Simulation summary

Task: estimate the PBEsol result for orthorhombic TaNb$_{5}$As$_{2}$P$_{4}$ (space group Imm2).
Answer: cell volume per atom 16.1 Å^3/atom